{"compound": "gas-phase reaction SiHCl3 + CH3CH(CH3)OH → SiHCl2OCH(CH3)2 + HCl", "method": "PW6B95-D3(BJ)//ωB97X-D3(BJ)", "heat of reaction ΔH at 298 K [kJ/mol]": -27.5}